PBEsol + Landauer transport gives the bcc W(110) / Mo-terminated A15 Mo3Al(001) junction (stacking listed from the bottom, 14:4 coincidence supercell, up to 2.6% strain, close-packed rows aligned) (remark: the same calculation in r2SCAN missed its lab check on sharp joins of pure metals; an idealized interface; may not be converged) a RA product of 2.32 fΩ m², a R̄ (incident from bottom W) of 70.3 %, a R̄ for electrons incident from the upper Mo3Al of 53.1 % and a Landauer G/A of 0.2662 ×10¹⁵ S/m².
r²SCAN + Landauer transport gives the Σ29 (520)[001] symmetric tilt grain boundary in bcc Mo (remark: this method missed its lab check) a RA product of 1.03 fΩ m², a mean electron reflectivity of 55.7 % and a Landauer G/A of 0.5412 ×10¹⁵ S/m².
r²SCAN + Landauer transport gives the asymmetric 54.0° grain boundary (-2 -11 8)/(-4 -1 2) (Σ63) in fcc Rh (remark: this method missed its lab check; a form of nearly equal energy has another resistance) a RA product of 0.450 fΩ m², an electron reflection coefficient R (mean), (-2 -11 8) side incidence of 50.9 %, an electron reflection coefficient R (mean), (-4 -1 2) side incidence of 51.5 % and a Landauer G/A of 1.139 ×10¹⁵ S/m².
PBEsol + Landauer transport predicts that an hcp Ru(0001)–C–Ru(0001) junction with 12.3 C atoms per nm² (sequence from the lowest layer up, close-packed atomic rows parallel to each other) (remark: the same calculation in r2SCAN missed its lab check on sharp joins of pure metals; an idealized interface) has a RA product of 0.538 fΩ m², a mean electron reflectivity of 47.6 % and a Landauer G/A of 0.8853 ×10¹⁵ S/m².
PBEsol + Landauer transport predicts that the fcc Ir(001) / 3.4 O atoms per nm² / fcc Ir(001) junction (listed from the bottom up, close-packed rows parallel) (remark: the same calculation in r2SCAN missed its lab check on sharp joins of pure metals; an idealized interface) has a RA product of 0.204 fΩ m², a mean electron reflectivity of 29.4 % and a Landauer G/A of 1.441 ×10¹⁵ S/m².
LDA + Landauer transport gives the Σ13 (31-40)[0001] symmetric tilt grain boundary in hcp Ti (remark: the same calculation in r2SCAN missed its lab check; a lower structure may exist; its magnetic state is unsure) a RA product of 2.13 fΩ m², a mean electron reflectivity of 57.4 % and a Landauer G/A of 0.2701 ×10¹⁵ S/m².
LAK + Landauer transport gives the (118)[1-10] symmetric tilt GB in C11b-structure WSi2 (remark: the same calculation in r2SCAN missed its lab check on pure metals' clean boundaries; sensitive to the cell, as the crystal has few channels) a RA product of 12.0 fΩ m², a mean electron reflectivity of 62.9 % and a Landauer G/A of 0.05252 ×10¹⁵ S/m².
PBEsol + Landauer transport gives the Σ3 [1-10] (22-1)/(001) asymmetric tilt boundary in fcc aluminum (remark: the same calculation in r2SCAN missed its lab check) a RA product of 0.222 fΩ m², an electron reflection coefficient R (mean), (22-1) side incidence of 22.8 %, an electron reflection coefficient R (mean), (001) side incidence of 27.2 % and a Landauer G/A of 1.125 ×10¹⁵ S/m².
r²SCAN + Landauer transport gives the fcc Rh(111)/Ta-terminated rocksalt TaN(111)/fcc Rh(111) heterostructure with a TaN thickness of 15 atomic planes (layers given from bottom to top, coincidence supercell of 4:3:4 surface cells, strain ≤ 0.1%, close-packed directions rotated by 30° then 30° from one crystal to the next, leads in twin orientation) (remark: this method missed its lab check on sharp joins of pure metals; an idealized interface; it has moments that may be an artifact; a lower structure may exist) a RA product of 1.86 fΩ m², a mean electron reflectivity of 80.4 % and a Landauer G/A of 0.4334 ×10¹⁵ S/m².
r²SCAN + Landauer transport gives the Σ87 (11 -7 2)[11-2] symmetric tilt grain boundary in bcc W (remark: this method missed its lab check; may not be converged) a RA product of 1.29 fΩ m², a mean electron reflectivity of 51.7 % and a Landauer G/A of 0.4022 ×10¹⁵ S/m².
PBEsol + Landauer transport gives the N-terminated rock-salt TiN(111) / L12 Al3Sc(111) junction (listed from the bottom up, matched at 4:1 surface cells, strained by up to 1.8%, close-packed rows parallel) (remark: the same calculation in r2SCAN missed its lab check on sharp joins of pure metals; an idealized interface) a RA product of 2.42 fΩ m², an average reflection probability for electrons incident from the lower TiN of 79.5 %, a R̄ for electrons incident from the upper Al3Sc of 51.2 % and a Landauer G/A of 0.2706 ×10¹⁵ S/m².
r²SCAN + Landauer transport gives the hcp-Zr (21-32) twin GB (remark: this method missed its lab check) a RA product of 3.02 fΩ m², a mean electron reflectivity of 60.1 % and a Landauer G/A of 0.1991 ×10¹⁵ S/m².
PBEsol + Landauer transport predicts that the 60°-misoriented asymmetric (-9 3 4)/(-5 -1 20) grain boundary in C11b-phase MoSi2 (remark: the same calculation in r2SCAN missed its lab check on pure metals' clean boundaries; a lower structure may exist; sensitive to the cell, as the crystal has few channels; a form of nearly equal energy has another resistance) has a RA product of 18.5 fΩ m², an electron reflection coefficient R (mean), (-9 3 4) side incidence of 69.6 %, an electron reflection coefficient R (mean), (-5 -1 20) side incidence of 75.0 % and a Landauer G/A of 0.03920 ×10¹⁵ S/m².
r²SCAN + Landauer transport predicts that the Σ3 (22-1)/(001)[1-10] asymmetric tilt grain boundary in fluorite NiSi2 (remark: this method missed its lab check on pure metals' clean boundaries; may not be converged) has a RA product of 3.07 fΩ m², an electron reflection coefficient R (mean), (22-1) side incidence of 64.1 %, an electron reflection coefficient R (mean), (001) side incidence of 60.2 % and a Landauer G/A of 0.2024 ×10¹⁵ S/m².
r²SCAN + Landauer transport gives the Σ5 (001) twist grain boundary in bcc Ta (remark: this method missed its lab check) a RA product of 1.30 fΩ m², a mean electron reflectivity of 69.7 % and a Landauer G/A of 0.5366 ×10¹⁵ S/m².
r²SCAN + Landauer transport gives the CsCl-type RuAl(110) / 7.9 B atoms per nm² / CsCl-type RuAl(110) junction (listed from the bottom up, close-packed rows parallel) (remark: this method missed its lab check on sharp joins of pure metals; an idealized interface; it has moments that may be an artifact) a RA product of 1.28 fΩ m², a mean electron reflectivity of 63.4 % and a Landauer G/A of 0.4966 ×10¹⁵ S/m².
r²SCAN + Landauer transport gives the (21-33) twin–matrix interface in TaN (structure type WC) (remark: this method missed its lab check on pure metals' clean boundaries; a lower structure may exist; sensitive to the cell, as the crystal has few channels) a RA product of 74.9 fΩ m², a mean electron reflectivity of 69.1 % and a Landauer G/A of 0.009225 ×10¹⁵ S/m².
r²SCAN + Landauer transport predicts that the Σ67 (972)[-111] symmetric tilt grain boundary in fcc Cu (remark: this method missed its lab check) has a RA product of 0.130 fΩ m², a mean electron reflectivity of 13.1 % and a Landauer G/A of 1.009 ×10¹⁵ S/m².
PBEsol + Landauer transport predicts that the Σ29 (423)[11-2] symmetric tilt grain boundary in CsCl-type NiAl (remark: the same calculation in r2SCAN missed its lab check on pure metals' clean boundaries) has a RA product of 0.501 fΩ m², a mean electron reflectivity of 34.7 % and a Landauer G/A of 0.6933 ×10¹⁵ S/m².
PBEsol + Landauer transport predicts that the Σ59 (3 3 10)[1-10] symmetric tilt grain boundary in bcc Nb (remark: the same calculation in r2SCAN missed its lab check) has a RA product of 0.734 fΩ m², a mean electron reflectivity of 58.6 % and a Landauer G/A of 0.7988 ×10¹⁵ S/m².
PBEsol + Landauer transport predicts that the structure with 4 atomic layers of rocksalt HfN (001) sandwiched between hcp ruthenium (0001) leads (layers given from bottom to top, coincidence supercell of 5:3:5 surface cells, strain ≤ 2.3%, close-packed directions rotated by 14° then 14° from one crystal to the next) (remark: the same calculation in r2SCAN missed its lab check on sharp joins of pure metals; an idealized interface) has a RA product of 3.04 fΩ m², a mean electron reflectivity of 83.6 % and a Landauer G/A of 0.2756 ×10¹⁵ S/m².
PBEsol+SOC + Landauer transport gives the Σ43 (335)[1-10] symmetric tilt grain boundary in rock-salt TaC (remark: the same calculation in r2SCAN missed its lab check on pure metals' clean boundaries) a RA product of 1.13 fΩ m², a mean electron reflectivity of 55.8 % and a Landauer G/A of 0.4945 ×10¹⁵ S/m².
PBEsol + Landauer transport predicts that a melt-quenched TaN interlayer about 15 Å thick between bcc Mo(110) electrodes (most stable of 3 small samples, stacking sequence given bottom to top, close-packed rows aligned) (remark: the same calculation in r2SCAN missed its lab check on sharp joins of pure metals; a learned potential made the glass) has a RA product of 5.24 fΩ m², a mean electron reflectivity of 86.2 % and a Landauer G/A of 0.1646 ×10¹⁵ S/m².
PBEsol + Landauer transport predicts that the hcp Ti(0001) / C11b MoSi2(110) junction (stacking from bottom to top, 7:3 coincidence cell, strain ≤ 0.5%, close-packed rows rotated by 19° from one crystal to the next) (remark: the same calculation in r2SCAN missed its lab check on sharp joins of pure metals; an idealized interface; may not be converged; sensitive to the cell, as the crystal has few channels) has a RA product of 9.56 fΩ m², a R̄ (incident from bottom Ti) of 90.1 %, a R̄ for electrons incident from the upper MoSi2 of 42.0 % and a Landauer G/A of 0.06912 ×10¹⁵ S/m².